{"compound": "MgO", "space_group": "Fm-3m", "system": "Hg at the Mg position, charge -1, spin 1/2, about Oh symmetry, nucleus: Mg with 6 O at 1.93 to 2.13 Å, 4.29 Å from the atom with the most spin, mean of 6 alike", "method": "HSE", "remark": "the isotropic part lacks core polarization", "isotropic ²⁵Mg hyperfine coupling a [MHz]": -6.51, "axial ²⁵Mg hyperfine coupling b (A∥ = a + 2b) [MHz]": -0.33}